compound, space group, theory, remark, result
Ag₄Al, "P2₁3, #198", DFT-r2SCAN, -, volume per atom 16.9 Å³ per atom
LaRu₂Si₂, "I4/mmm, #139", DFT-r2SCAN, -, ΔHf -0.94 eV per atom
calcium ruthenium trioxide, "R3̄, #148", DFT-r2SCAN, -, electron density-of-states effective mass 33 m₀; effective density of states in the conduction band at 300 K 4.7e+21 per cm³; energy of the next same-spin conduction band above the lowest conduction band 0.00 eV; valence-band hole effective mass 5.6 m₀; mdh* 12 m₀; VB effective density of states at 300 K 1e+21 per cm³
palladium silicide, "P6̄2m, #189", DFT-r2SCAN, -, distance between the nearest palladium and silicon atoms 2.41 Å
Pb₇SeBr₁₂, "R3̄, #148", r2SCAN+rVV10, -, Vzz at the Se nucleus 1.23 ×10²¹ V/m²; electric field gradient asymmetry η at the selenium nucleus 0.00
Sc2FeAl8, P4/mmm, DFT-r2SCAN, -, rigidity modulus 77.7 GPa; Young's modulus (Y) 184 GPa; Poisson's ratio 0.18; ρ 3.30 g/cc; modulus of hydrostatic compression 96.2 GPa; universal elastic anisotropy index 0.03
C2H5KN3O3PS2, P-1, r2SCAN+rVV10, -, mean K Bader volume 21.1 Å^3; mean C Bader volume 4.1 Å^3; mean P Bader volume 6.7 Å^3; mean O Bader volume 18.5 Å^3; mean N Bader volume 14.4 Å^3; mean H Bader volume 2.3 Å^3
NaMnI₄, "C2/m, #12", r2SCAN+U+rVV10, -, plasma frequency ωp 1.06 eV; √⟨v_F²⟩ 1.98 ×10⁵ m/s; ρ·λ 97.5 ×10⁻¹⁶ Ω m²; smallest principal plasma frequency 0.59 eV; max. plasma freq. 1.53 eV; ρ × λ (best axis) 52.8 ×10⁻¹⁶ Ω m²
Th₂Hg, "I4/mcm, #140", DFT-r2SCAN, -, interband part of Im ε(ω) at a photon energy of 0.5 eV 107; interband part of Im ε(ω) at a photon energy of 0.75 eV 88; interband part of Im ε(ω) at a photon energy of 1 eV 65; interband part of Im ε(ω) at a photon energy of 1.25 eV 46; interband part of Im ε(ω) at a photon energy of 1.5 eV 37; interband part of Im ε(ω) at a photon energy of 2 eV 24
Nb₂SeSBr₂, "Imm2, #44", DFT-r2SCAN, -, ΔE_hull 13 meV atom⁻¹; energy of cohesion 4.68 eV per atom; ρ 5.38 g/cc
DyPdPb, "P6̄2m, #189", DFT-r2SCAN, 4f levels left out, calculated E_gap with SO coupling 0.00 eV
ScPtZn₃, "Pm3̄m, #221", DFT-r2SCAN, -, electronic density of states N(EF) with SO coupling 0.50 per eV per atom; SOC-corrected cohesive energy 3.33 eV per atom